First-principles data

We ran PBE0-D3(BJ)//ωB97X-D3(BJ) on the reactant complex of the gas-phase protolysis RuOF₄ + CH₃CH(CH₃)OH → RuO(CH₃CH(CH₃)O)F₃ + HF (singlet state) (remark: not checked against measurements) and found that its enthalpy at 298 K relative to the separated reactants is -56.2 kJ/mol.
When the reactant-side complex (gas-phase ligand exchange, Hf(CH₃)₂I₂ + Al(CH₃)₃ → Hf(CH₃)₃I + Al(CH₃)₂I) (singlet state) is calculated with r2SCAN-D4//ωB97X-D3(BJ) (remark: not checked against measurements), the enthalpy at 298 K relative to the separated reactants is -68.3 kJ/mol.